Simulation summary

Q: What does r2SCAN give for tellurium replacing oxygen (TeO) in monoclinic hafnium oxide [P2₁/c, #14] (O sublattice position coordinated by 3 Hf atoms, mean separation 2.08 Å, total spin magnetization 1 μB (charge state +3), 0 μB (charge state +2), metastable state of the +3 defect) (remark: it has rearranged away from the named sites; one charge is never the lowest (negative U); such barriers missed their lab check, and real ones can be far lower)?
A: The Eb,n (classical, CC diagram, q = +3 before capture) is 1.70 eV and the Marcus barrier height for electron trapping at the defect with charge +3 is 1.74 eV.